PBEsol predicts that Ba3 Hf1 O9 Sn2 [P4/mmm] (uniaxially strained by +1% along [110], zero transverse strain) has a hole effective mass mh* harmonically averaged over directions of 1.825 m_0, an E_strain of 1.057 meV per atom and a uniaxial tensile stress (negative in compression) of 2.803 GPa.
r2SCAN gives HfSn2GeO8 [Pmmm] a hole effective mass mh* harmonically averaged over directions of 1.739 m_0.
r2SCAN predicts that cubic perovskite SrTiO3 (-1.5% equibiaxial strain in (111)) (remark: doubtful) has a hole effective mass mh* harmonically averaged over directions of 1.153 m_0.
PBE gives Al1 In1 O3 [R32] (remark: doubtful) a hole effective mass mh* harmonically averaged over directions of 1.849 m_0.
PBEsol gives GaAlN2 [Pmn21] (-1.5% biaxial strain in the (100) plane) a hole effective mass mh* harmonically averaged over directions of 0.625 m_0, an E_strain of 6.130 meV per atom and an average in-plane stress (tensile positive) of -5.911 GPa.
LDA gives defect chalcopyrite ZnGa2S4 a hole effective mass mh* harmonically averaged over directions of 0.390 m_0.
r2SCAN gives As1 Ba1 Cd1 F1 [P4/nmm] (+1% uniaxial strain parallel to [001]) a hole effective mass mh* harmonically averaged over directions of 0.423 m_0, an E_strain of 0.272 meV per atom and a uniaxial tensile stress (negative in compression) of 0.424 GPa.
PBEsol gives LaHf2TaO8 [I-4] (on the lattice of LuHf2TaO8) a hole effective mass mh* harmonically averaged over directions of 2.201 m_0.
PBE+D3(BJ) gives PbHg3Se2Te2 [Cm] (remark: doubtful: the gap is so narrow that the bands may be inverted) a hole effective mass mh* harmonically averaged over directions of 0.648 m_0.
PBEsol gives O2 Si1 [Cc] (uniaxially strained by -4.5% along [100], zero transverse strain) (remark: doubtful) a hole effective mass mh* harmonically averaged over directions of 2.323 m_0.
r2SCAN+D3(BJ) gives K1 Na1 O1 [F-43m] (remark: doubtful) a hole effective mass mh* harmonically averaged over directions of 4.367 m_0.
PBE predicts that Ba1 Ca1 O6 Ti2 [P4/mmm] (remark: doubtful) has a hole effective mass mh* harmonically averaged over directions of 1.152 m_0.
PBEsol gives Hf2 O8 Si1 Sn1 [I-4m2] (remark: doubtful) a hole effective mass mh* harmonically averaged over directions of 3.892 m_0.
PBE predicts that monoclinic ZrO2 [P21/c] (remark: doubtful) has a hole effective mass mh* harmonically averaged over directions of 2.550 m_0.
PBE gives YLuO3 [P3m1] a hole effective mass mh* harmonically averaged over directions of 0.914 m_0.
In experiments on TiO2 (anatase, I41/amd), the hole mass is 0.8 m_e (298 K). PBE predicts that rutile TiO2 [P42/mnm] has a hole effective mass mh* harmonically averaged over directions of 3.307 m_0.